Computed values

When the (10-11) surface of Ag6Cu [R-3] (14.2 Å film) is calculated with r2SCAN+SOC, the DOS near E_F (about ±0.2 eV) is 0.291 states/eV per atom.